Simulation summary

Formula	Space group	Functional	Rigidity modulus [GPa]	Elastic modulus (E) [GPa]	Poisson's ratio ν	Density ρ [g/cm3]	Bulk modulus [GPa]	Elastic anisotropy (universal index)
Ag3F5	C2/m	r2SCAN	12.4	34.9	0.41	5.83	61.0	1.6
Mo5Ti	Cmmm	r2SCAN	99.9	264	0.32	9.36	243	0.39
Zn2MnN3	Cmc21	r2SCAN	72.6	191	0.32	5.64	173	0.10
TlZn(SO4)Cl	P21/c	r2SCAN	11.4	28.8	0.26	4.75	19.3	0.69
Rb2C6O4Br2·2H2O	P21/c	r2SCAN+rVV10	11.0	28.3	0.29	3.05	20.0	0.98
La3Ru2Ga4	C2/m	r2SCAN	28.7	76.8	0.34	7.44	78.4	0.80
C5H9N2O8Yb	C2221	r2SCAN+rVV10	15.4	41.8	0.35	2.66	44.4	1.1
LiBr7	P-1	r2SCAN+rVV10	5.7	15.0	0.30	3.86	11.9	3.6